Computed values

γ-GeSe (space group P63mc), holes; r²SCAN with spin–orbit coupling (remark: The undoped crystal's own electrons and holes change the coefficient by 10 μV/K or more up to 10¹⁹ per cm³ at 300 K, up to 10²⁰ at 600 K and up to 10²⁰ at 900 K, and the second set's often at heavier doping and lower temperature too. Those values, of which some even have their sign reversed, hang on the gap, and on giving electrons and holes the same relaxation time. r2SCAN usually makes a gap too narrow. HSE06 gives these bands a gap of 0.21 eV); thermopower at 600 K for a doping level of 1e+18 cm⁻³ -93 uV/K; thermopower at 600 K for a doping level of 1e+19 cm⁻³ -53 uV/K; thermopower at 600 K for a doping level of 1e+20 cm⁻³ 115 uV/K
SrLa2HfO6 (space group R3), electrons; r²SCAN with spin–orbit coupling; thermopower at 600 K for a doping level of 1e+18 cm⁻³ -561 uV/K; thermopower at 600 K for a doping level of 1e+19 cm⁻³ -366 uV/K; thermopower at 600 K for a doping level of 1e+20 cm⁻³ -190 uV/K; thermopower at 600 K for a doping level of 1e+21 cm⁻³ -95 uV/K
CuGaTeS (space group Cc), holes in the valence band; HSE06 with spin–orbit coupling; thermopower at 600 K for a doping level of 1e+18 cm⁻³ 572 uV/K; thermopower at 600 K for a doping level of 1e+19 cm⁻³ 378 uV/K; thermopower at 600 K for a doping level of 1e+20 cm⁻³ 214 uV/K; thermopower at 600 K for a doping level of 1e+21 cm⁻³ 104 uV/K
6H-perovskite Ba₃CaSb₂O₉, electron transport; HSE06 with spin–orbit coupling; thermopower at 600 K for a doping level of 1e+18 cm⁻³ -476 uV/K; thermopower at 600 K for a doping level of 1e+19 cm⁻³ -281 uV/K; thermopower at 600 K for a doping level of 1e+20 cm⁻³ -113 uV/K
Ge2AsS2 (space group C2/m), electrons; r²SCAN with spin–orbit coupling (remark: The undoped crystal's own electrons and holes change the coefficient by 10 μV/K or more up to 10²¹ per cm³ at 300 K, up to 10²¹ at 600 K and up to 10²¹ at 900 K, and the second set's often at heavier doping and lower temperature too. Those values, of which some even have their sign reversed, hang on the overlap, and on giving electrons and holes the same relaxation time. r2SCAN can close a real gap. HSE06 gives these bands no gap); thermopower at 600 K for a doping level of 1e+18 cm⁻³ 11 uV/K; thermopower at 600 K for a doping level of 1e+19 cm⁻³ 11 uV/K; thermopower at 600 K for a doping level of 1e+20 cm⁻³ 12 uV/K; thermopower at 600 K for a doping level of 1e+21 cm⁻³ 18 uV/K
AgInTeSe (space group Cc), holes in the valence band; HSE06 with spin–orbit coupling; thermopower at 600 K for a doping level of 1e+18 cm⁻³ 552 uV/K; thermopower at 600 K for a doping level of 1e+19 cm⁻³ 359 uV/K; thermopower at 600 K for a doping level of 1e+20 cm⁻³ 191 uV/K; thermopower at 600 K for a doping level of 1e+21 cm⁻³ 76 uV/K
K2SrBe2F8 (space group R-3m), holes; r²SCAN with spin–orbit coupling (remark: The holes are so heavy that they may hop rather than move in bands, which the calculation assumes); thermopower at 600 K for a doping level of 1e+18 cm⁻³ 886 uV/K; thermopower at 600 K for a doping level of 1e+19 cm⁻³ 688 uV/K; thermopower at 600 K for a doping level of 1e+20 cm⁻³ 490 uV/K; thermopower at 600 K for a doping level of 1e+21 cm⁻³ 293 uV/K
ordered GeTe₀.₇₅S₀.₂₅ (space group P2/c), holes in the valence band; r²SCAN with spin–orbit coupling (remark: The undoped crystal's own electrons and holes change the coefficient by 10 μV/K or more up to 10¹⁸ per cm³ at 600 K and up to 10¹⁹ at 900 K, and the second set's often at heavier doping and lower temperature too. Those values hang on the gap, and on giving electrons and holes the same relaxation time. r2SCAN usually makes a gap too narrow. HSE06 gives these bands a gap of 0.65 eV); thermopower at 600 K for a doping level of 1e+18 cm⁻³ 315 uV/K; thermopower at 600 K for a doping level of 1e+19 cm⁻³ 319 uV/K; thermopower at 600 K for a doping level of 1e+20 cm⁻³ 190 uV/K; thermopower at 600 K for a doping level of 1e+21 cm⁻³ 73 uV/K
GeSb2Te4 (space group R3m), electrons; HSE06 with spin–orbit coupling; thermopower at 600 K for a doping level of 1e+18 cm⁻³ 16 uV/K; thermopower at 600 K for a doping level of 1e+19 cm⁻³ -6 uV/K; thermopower at 600 K for a doping level of 1e+20 cm⁻³ -64 uV/K; thermopower at 600 K for a doping level of 1e+21 cm⁻³ -92 uV/K
CaNb2F12 (space group C2), holes; r²SCAN with spin–orbit coupling (remark: The holes are so heavy that they may hop rather than move in bands, which the calculation assumes); thermopower at 600 K for a doping level of 1e+18 cm⁻³ 943 uV/K; thermopower at 600 K for a doping level of 1e+19 cm⁻³ 745 uV/K; thermopower at 600 K for a doping level of 1e+20 cm⁻³ 547 uV/K; thermopower at 600 K for a doping level of 1e+21 cm⁻³ 350 uV/K
Cs2LiY(BH4)6 (space group Fm-3), holes; r²SCAN with spin–orbit coupling; thermopower at 600 K for a doping level of 1e+18 cm⁻³ 773 uV/K; thermopower at 600 K for a doping level of 1e+19 cm⁻³ 574 uV/K; thermopower at 600 K for a doping level of 1e+20 cm⁻³ 377 uV/K; thermopower at 600 K for a doping level of 1e+21 cm⁻³ 189 uV/K
ZnBe₃O₄ (space group I4̄2m), electron transport; r²SCAN with spin–orbit coupling; thermopower at 600 K for a doping level of 1e+18 cm⁻³ -481 uV/K; thermopower at 600 K for a doping level of 1e+19 cm⁻³ -286 uV/K; thermopower at 600 K for a doping level of 1e+20 cm⁻³ -115 uV/K
calcium niobium oxynitride (CaNbO₂N) (space group Pmc2₁), electron transport; r²SCAN with spin–orbit coupling; thermopower at 600 K for a doping level of 1e+18 cm⁻³ -740 uV/K; thermopower at 600 K for a doping level of 1e+19 cm⁻³ -542 uV/K; thermopower at 600 K for a doping level of 1e+20 cm⁻³ -345 uV/K; thermopower at 600 K for a doping level of 1e+21 cm⁻³ -156 uV/K
powellite (calcium molybdate), electron transport; HSE06 with spin–orbit coupling; thermopower at 600 K for a doping level of 1e+18 cm⁻³ -713 uV/K; thermopower at 600 K for a doping level of 1e+19 cm⁻³ -515 uV/K; thermopower at 600 K for a doping level of 1e+20 cm⁻³ -319 uV/K; thermopower at 600 K for a doping level of 1e+21 cm⁻³ -138 uV/K
La(CN₂)F (space group Cmcm), electron transport; HSE06 with spin–orbit coupling; thermopower at 600 K for a doping level of 1e+18 cm⁻³ -549 uV/K; thermopower at 600 K for a doping level of 1e+19 cm⁻³ -352 uV/K; thermopower at 600 K for a doping level of 1e+20 cm⁻³ -169 uV/K; thermopower at 600 K for a doping level of 1e+21 cm⁻³ -47 uV/K
AlGeSe (space group R3̄m), electron transport; HSE06 with spin–orbit coupling; thermopower at 600 K for a doping level of 1e+18 cm⁻³ -637 uV/K; thermopower at 600 K for a doping level of 1e+19 cm⁻³ -439 uV/K; thermopower at 600 K for a doping level of 1e+20 cm⁻³ -245 uV/K; thermopower at 600 K for a doping level of 1e+21 cm⁻³ -88 uV/K
Y2OS2 (space group P21/c), holes; r²SCAN with spin–orbit coupling; thermopower at 600 K for a doping level of 1e+18 cm⁻³ 664 uV/K; thermopower at 600 K for a doping level of 1e+19 cm⁻³ 467 uV/K; thermopower at 600 K for a doping level of 1e+20 cm⁻³ 276 uV/K; thermopower at 600 K for a doping level of 1e+21 cm⁻³ 120 uV/K
Sr₂LaTaN₄ (space group Pmn2₁), electron transport; HSE06 with spin–orbit coupling; thermopower at 600 K for a doping level of 1e+18 cm⁻³ -610 uV/K; thermopower at 600 K for a doping level of 1e+19 cm⁻³ -412 uV/K; thermopower at 600 K for a doping level of 1e+20 cm⁻³ -222 uV/K; thermopower at 600 K for a doping level of 1e+21 cm⁻³ -71 uV/K
SrSbSe₂F (space group P4/nmm), electron transport; r²SCAN with spin–orbit coupling (remark: The undoped crystal's own electrons and holes change the coefficient by 10 μV/K or more up to 10¹⁹ per cm³ at 300 K, up to 10²⁰ at 600 K and up to 10²⁰ at 900 K, and the second set's often at heavier doping and lower temperature too. Those values, of which some even have their sign reversed, hang on the gap, and on giving electrons and holes the same relaxation time. r2SCAN usually makes a gap too narrow. HSE06 gives these bands a gap of 0.06 eV); thermopower at 600 K for a doping level of 1e+18 cm⁻³ -3 uV/K; thermopower at 600 K for a doping level of 1e+19 cm⁻³ -39 uV/K; thermopower at 600 K for a doping level of 1e+20 cm⁻³ -155 uV/K; thermopower at 600 K for a doping level of 1e+21 cm⁻³ -95 uV/K
Ba2Bi2O2Se3 (space group C2/m), holes; HSE06 with spin–orbit coupling; thermopower at 600 K for a doping level of 1e+18 cm⁻³ 597 uV/K; thermopower at 600 K for a doping level of 1e+19 cm⁻³ 400 uV/K; thermopower at 600 K for a doping level of 1e+20 cm⁻³ 216 uV/K; thermopower at 600 K for a doping level of 1e+21 cm⁻³ 76 uV/K
Ca₄Nb₂O₉ (space group P2₁/c), electron transport; r²SCAN with spin–orbit coupling; thermopower at 600 K for a doping level of 1e+18 cm⁻³ -705 uV/K; thermopower at 600 K for a doping level of 1e+19 cm⁻³ -507 uV/K; thermopower at 600 K for a doping level of 1e+20 cm⁻³ -313 uV/K; thermopower at 600 K for a doping level of 1e+21 cm⁻³ -135 uV/K
CaZrGeO₅ (space group P1̄), electron transport; HSE06 with spin–orbit coupling; thermopower at 600 K for a doping level of 1e+18 cm⁻³ -505 uV/K; thermopower at 600 K for a doping level of 1e+19 cm⁻³ -309 uV/K; thermopower at 600 K for a doping level of 1e+20 cm⁻³ -134 uV/K; thermopower at 600 K for a doping level of 1e+21 cm⁻³ -38 uV/K
MgZnSeS (space group R3m), holes in the valence band; r²SCAN with spin–orbit coupling; thermopower at 600 K for a doping level of 1e+18 cm⁻³ 595 uV/K; thermopower at 600 K for a doping level of 1e+19 cm⁻³ 399 uV/K; thermopower at 600 K for a doping level of 1e+20 cm⁻³ 216 uV/K; thermopower at 600 K for a doping level of 1e+21 cm⁻³ 91 uV/K
Sr₂Ca₂Bi₂O (space group I4/mmm), electron transport; HSE06 with spin–orbit coupling; thermopower at 600 K for a doping level of 1e+18 cm⁻³ -415 uV/K; thermopower at 600 K for a doping level of 1e+19 cm⁻³ -225 uV/K; thermopower at 600 K for a doping level of 1e+20 cm⁻³ -81 uV/K
Ag₂InAlO₄ (space group P3̄m1), electron transport; HSE06 with spin–orbit coupling; thermopower at 600 K for a doping level of 1e+18 cm⁻³ -468 uV/K; thermopower at 600 K for a doping level of 1e+19 cm⁻³ -273 uV/K; thermopower at 600 K for a doping level of 1e+20 cm⁻³ -106 uV/K
BaCa₂In₆O₁₂ (space group P6̄), holes in the valence band; r²SCAN with spin–orbit coupling (remark: The holes are so heavy that they may hop rather than move in bands, which the calculation assumes); thermopower at 600 K for a doping level of 1e+18 cm⁻³ 839 uV/K; thermopower at 600 K for a doping level of 1e+19 cm⁻³ 641 uV/K; thermopower at 600 K for a doping level of 1e+20 cm⁻³ 443 uV/K; thermopower at 600 K for a doping level of 1e+21 cm⁻³ 247 uV/K
TlSn₂Br₅ (space group I4/mcm), holes in the valence band; r²SCAN with spin–orbit coupling; thermopower at 600 K for a doping level of 1e+18 cm⁻³ 739 uV/K; thermopower at 600 K for a doping level of 1e+19 cm⁻³ 541 uV/K; thermopower at 600 K for a doping level of 1e+20 cm⁻³ 343 uV/K; thermopower at 600 K for a doping level of 1e+21 cm⁻³ 149 uV/K
CdGa₄P₄S (space group R3m), electron transport; HSE06 with spin–orbit coupling; thermopower at 600 K for a doping level of 1e+18 cm⁻³ -640 uV/K; thermopower at 600 K for a doping level of 1e+19 cm⁻³ -442 uV/K; thermopower at 600 K for a doping level of 1e+20 cm⁻³ -247 uV/K; thermopower at 600 K for a doping level of 1e+21 cm⁻³ -82 uV/K
CuAu-ordered copper aluminum sulfide, holes in the valence band; HSE06 with spin–orbit coupling; thermopower at 600 K for a doping level of 1e+18 cm⁻³ 682 uV/K; thermopower at 600 K for a doping level of 1e+19 cm⁻³ 484 uV/K; thermopower at 600 K for a doping level of 1e+20 cm⁻³ 291 uV/K; thermopower at 600 K for a doping level of 1e+21 cm⁻³ 139 uV/K
KLaGeS4 (space group P21), electrons; HSE06 with spin–orbit coupling; thermopower at 600 K for a doping level of 1e+18 cm⁻³ -636 uV/K; thermopower at 600 K for a doping level of 1e+19 cm⁻³ -438 uV/K; thermopower at 600 K for a doping level of 1e+20 cm⁻³ -244 uV/K; thermopower at 600 K for a doping level of 1e+21 cm⁻³ -78 uV/K
ordered Mg₀.₅Zn₀.₅Te (space group I4̄2d), electron transport; r²SCAN with spin–orbit coupling; thermopower at 600 K for a doping level of 1e+18 cm⁻³ -360 uV/K; thermopower at 600 K for a doping level of 1e+19 cm⁻³ -179 uV/K; thermopower at 600 K for a doping level of 1e+20 cm⁻³ -116 uV/K
aluminium sulfide (Al₂S₃) (space group R3̄c), electron transport; HSE06 with spin–orbit coupling; thermopower at 600 K for a doping level of 1e+18 cm⁻³ -546 uV/K; thermopower at 600 K for a doping level of 1e+19 cm⁻³ -349 uV/K; thermopower at 600 K for a doping level of 1e+20 cm⁻³ -165 uV/K; thermopower at 600 K for a doping level of 1e+21 cm⁻³ -73 uV/K